glassy Sb$_{35}$Sn$_{15}$Se$_{50}$
functional: r²SCAN with HSE06's shift
remark: a learned potential made the glass
refractive index at 1550 nm: 4.201

glassy 79SiO$_2$-21MgO (mol%)
functional: HSE
remark: a learned potential made the glass
calculated gap with tail states: 5.55 eV

amorphous Si75C16N9 at 2.227 g/cm³
functional: r²SCAN with HSE06's shift
remark: a learned potential made the glass; this method failed a lab check: refractive index
refractive index at 633 nm: 3.575

melt-quenched amorphous Fe$_{48}$Co$_{29}$B$_{18}$Hf$_5$
functional: r²SCAN
remark: a learned potential made the glass
density: 8.367 g/cm³
mean coordination: 12.2
mean bond length: 2.491 Å
formation energy: -0.0177 eV/atom

glassy 28.6B$_2$O$_3$-37.1SiO$_2$-14.3Al$_2$O$_3$-20MgO (mol%)
functional: r²SCAN+rVV10
remark: a learned potential made the glass
density: 2.440 g/cm³
Young's modulus: 68.0 GPa
mean coordination of the cations: 3.81
mean bond length: 1.656 Å
formation energy: -2.84 eV/atom

glassy As$_{60}$Se$_{40}$
functional: a learned potential
density: 4.336 g/cm³
number density: 34.12 atoms/nm³
mean coordination: 2.61

glassy Si$_{0.65}$B$_{0.35}$O$_{0.562}$N$_{0.842}$
functional: r²SCAN+rVV10
remark: a learned potential made the glass
density: 2.559 g/cm³
Young's modulus: 154 GPa
mean coordination of the cations: 3.61
mean bond length: 1.622 Å
formation energy: -1.65 eV/atom

glassy As$_{27}$Si$_{14}$S$_{59}$
functional: r²SCAN+D3
remark: a learned potential made the glass
formation energy: -0.311 eV/atom